When *CCN → *C2 + *N on t-WSi₂(112) (tetragonal phase, Si-terminated) is calculated with harmonic transition-state theory on r2SCAN+rVV10//rev-vdW-DF2 (remark: the same calculation in rev-vdW-DF2 missed its lab check on barriers; a much lower path may exist), the 200 °C forward rate constant, log10(k/s⁻¹) is -5.6, the 300 °C forward rate constant, log10(k/s⁻¹) is -2.4, the 400 °C forward rate constant, log10(k/s⁻¹) is -0.1 and the log10(k_rev/s⁻¹) at 300 °C, per site at unit coverages is 1.5. When the reaction CoCp(CO)* → Co(Cp)* + CO* on Al/Co-terminated CoAl(110) is calculated with harmonic transition-state theory on RPBE//rev-vdW-DF2, the 200 °C forward rate constant, log10(k/s⁻¹) is 13.0, the 300 °C forward rate constant, log10(k/s⁻¹) is 13.1 and the 400 °C forward rate constant, log10(k/s⁻¹) is 13.1. We ran harmonic transition-state theory on rev-vdW-DF2 on CCN(a) → C2(a) + N(a) on the Rh(211) facet (remark: this method missed its lab check on barriers) and found that its 200 °C forward rate constant, log10(k/s⁻¹) is -3.1, its 300 °C forward rate constant, log10(k/s⁻¹) is -0.3, its 400 °C forward rate constant, log10(k/s⁻¹) is 1.6 and its log10(k_rev/s⁻¹) at 300 °C, per site at unit coverages is -5.4. We ran harmonic transition-state theory on RPBE//rev-vdW-DF2 on CH₃NH₂* → CH₃NH* + H* on Ru/Si-terminated RuSi(110) with the CsCl structure and found that its 200 °C forward rate constant, log10(k/s⁻¹) is 1.4, its 300 °C forward rate constant, log10(k/s⁻¹) is 3.4, its 400 °C forward rate constant, log10(k/s⁻¹) is 4.9, its log10(k_rev/s⁻¹) at 300 °C, per site at unit coverages is 7.6 and its reactive sticking coefficient at 300 °C (log10) is -9.6. We ran harmonic transition-state theory on optB88-vdW//rev-vdW-DF2 on Al(CH₃)₂ClF(a) → Al(CH₃)₂Cl(a) + F(a) on IrAl(110)-Al/Ir (remark: the same calculation in rev-vdW-DF2 missed its lab check on barriers) and found that its 200 °C forward rate constant, log10(k/s⁻¹) is 3.5, its 300 °C forward rate constant, log10(k/s⁻¹) is 5.3, its 400 °C forward rate constant, log10(k/s⁻¹) is 6.5 and its log10(k_rev/s⁻¹) at 300 °C, per site at unit coverages is 5.9. We ran harmonic transition-state theory on RPBE//rev-vdW-DF2 on the reaction N(CH3)2* → CH3NCH2* + H* on Si-terminated C54-TiSi2(111) precovered with 8.8 Si per nm² (1.36 nm² cell) and found that its 200 °C forward rate constant, log10(k/s⁻¹) is -3.4, its 300 °C forward rate constant, log10(k/s⁻¹) is -0.7, its 400 °C forward rate constant, log10(k/s⁻¹) is 1.3 and its log10(k_rev/s⁻¹) at 300 °C, per site at unit coverages is 6.9. We ran harmonic transition-state theory on r2SCAN+rVV10//rev-vdW-DF2 on OBO(a) → BO(a) + O(a) on the Ir(211) facet (remark: the same calculation in rev-vdW-DF2 missed its lab check on barriers; the barrier may be too low, as DFT didn't follow the whole path) and found that its 200 °C forward rate constant, log10(k/s⁻¹) is 1.2, its 300 °C forward rate constant, log10(k/s⁻¹) is 3.2, its 400 °C forward rate constant, log10(k/s⁻¹) is 4.5 and its log10(k_rev/s⁻¹) at 300 °C, per site at unit coverages is 5.0. When the reaction Al(CH₃)₂BrCl* + ScBr₂* → Al(CH₃)BrCl* + Sc(CH₃)Br₂* on the Al/Sc-terminated Al₃Sc(111) surface is calculated with harmonic transition-state theory on rev-vdW-DF2 (remark: this method missed its lab check on barriers; the saddle is only one stage's, and another may be higher; DFT didn't follow the whole path), the log10 of the forward reaction rate per site in s⁻¹ at unit coverages and 200 °C is 2.4, the log10 of the forward reaction rate per site in s⁻¹ at unit coverages and 300 °C is 4.2, the log10 of the forward reaction rate per site in s⁻¹ at unit coverages and 400 °C is 5.5 and the log10(k_rev/s⁻¹) at 300 °C, per site at unit coverages is 0.2. We ran harmonic transition-state theory on optB88-vdW//rev-vdW-DF2 on the reaction AlH(N(CH3)2)2* → Al(N(CH3)2)2* + H* on Al/Rh-terminated RhAl(110) (remark: the same calculation in rev-vdW-DF2 missed its lab check on barriers) and found that its 200 °C forward rate constant, log10(k/s⁻¹) is 12.4, its 300 °C forward rate constant, log10(k/s⁻¹) is 12.8, its 400 °C forward rate constant, log10(k/s⁻¹) is 13.0, its log10(k_rev/s⁻¹) at 300 °C, per site at unit coverages is 13.1 and its reactive sticking coefficient at 300 °C (log10) is 0.0. We ran harmonic transition-state theory on rev-vdW-DF2 on AlHF₂(a) → AlHF(a) + F(a) on the W(110) facet (remark: this method missed its lab check on barriers) and found that its 200 °C forward rate constant, log10(k/s⁻¹) is 7.3, its 300 °C forward rate constant, log10(k/s⁻¹) is 8.3, its 400 °C forward rate constant, log10(k/s⁻¹) is 9.0, its log10(k_rev/s⁻¹) at 300 °C, per site at unit coverages is 10.7 and its reactive sticking coefficient at 300 °C (log10) is 0.0. When the reaction ring-C6* → chain-C6* on Al-terminated γ-TiAl(110) (chain-C6: a chain of bare carbon atoms, ring-C6: a ring of bare carbon atoms) is calculated with harmonic transition-state theory on r2SCAN+rVV10//rev-vdW-DF2 (remark: the same calculation in rev-vdW-DF2 missed its lab check on barriers; the surface itself rearranges; the slab's lower magnetic state isn't used), the 200 °C forward rate constant, log10(k/s⁻¹) is 7.8, the 300 °C forward rate constant, log10(k/s⁻¹) is 8.8, the 400 °C forward rate constant, log10(k/s⁻¹) is 9.6 and the log10(k_−1/s⁻¹), reverse step, T = 300 °C is -10.3. When the dissociation of adsorbed TiNBr₃ into adsorbed TiBr₃ and adsorbed N on the N/Ti-terminated (100) surface of TiN is calculated with harmonic transition-state theory on rev-vdW-DF2 (remark: this method missed its lab check on barriers; the saddle has no imaginary mode on a rigid slab), the 200 °C forward rate constant, log10(k/s⁻¹) is -13.3, the 300 °C forward rate constant, log10(k/s⁻¹) is -8.8, the 400 °C forward rate constant, log10(k/s⁻¹) is -5.5 and the log10(k_rev/s⁻¹) at 300 °C, per site at unit coverages is 11.9.